{"formula": "diffusion of the Al vacancy along the Σ7 (321)[-111] symmetric tilt grain boundary in CsCl-type NiAl", "xc": "PBEsol", "remark": "not checked against measurements", "E_seg relative to the same defect in bulk NiAl (negative = bound) [eV]": -0.48}